Q: What does HSE06 give for a 2D form of TiVTe₄ (space group P2/m, monoclinic) (1 layer)?
A: The net magnetic moment is 0.3 μB per atom.

Task: estimate the PBE result for CoCu₃ (space group Pm3̄m, cubic).
Answer: net magnetic moment 0.3 μB per atom

Q: What does PBE give for bcc Fe(001) surface (14.2 Å film)?
A: The net magnetic moment is 2.4 μB per atom.

Q: What does r²SCAN give for NiCu(112̄0) surface (space group P6̄m2, hexagonal) (4.9 Å film)?
A: The net magnetic moment is 0.3 μB per atom.

Task: estimate the r²SCAN result for MnFe₆(100) surface (space group C2/m, monoclinic) (10.1 Å film).
Answer: net magnetic moment 2.9 μB per atom

Task: estimate the rev-vdW-DF2 result for a 2D form of CdCoCl₄ (space group C2/m, monoclinic) (1 layer).
Answer: net magnetic moment 0.5 μB per atom

Task: estimate the BLYP result for CoAg (space group R3̄m, rhombohedral).
Answer: net magnetic moment 0.8 μB per atom

Task: estimate the PBE+D3(BJ) result for a 2D form of Mn₂VSbTe₅ (space group P3m1, trigonal) (2 layers).
Answer: net magnetic moment 1.3 μB per atom

Task: estimate the PBE result for the (10-10) surface of MnNbAs2 (space group P-3m1) (12.4 Å film).
Answer: net magnetic moment 0.8 μB per atom

Task: estimate the PBE result for Fe2CoPd (space group P4/mmm).
Answer: net magnetic moment 1.9 μB per atom

Q: What does revPBE give for CaCu5-type YNi₅?
A: The net magnetic moment is 0.2 μB per atom.

Q: What does PBE give for Ti4CrWN6 (space group C2/m)?
A: The net magnetic moment is 0.2 μB per atom.

Q: What does HSEsol give for CrSnO₄ (space group Cmmm, orthorhombic)?
A: The net magnetic moment is 0.3 μB per atom.

Task: estimate the PBE result for a thin (100)-oriented layer of NaFeAs (about 14 Å thick (on the ordered crystal's own axes), with Pb for the outermost As) (remark: doubtful: the cells may be in different spin or electronic states, so their differences needn't come from the stated change).
Answer: net magnetic moment 0.3 μB per atom

Task: estimate the r²SCAN result for a (001)-oriented surface of stranskiite (CuZn₂As₂O₈) (6.3 Å film).
Answer: net magnetic moment 0.1 μB per atom

Q: What does r²SCAN give for the (100) surface of O'3-NaNiO2 (space group C2/m) (5.0 Å film)?
A: The net magnetic moment is 0.2 μB per atom.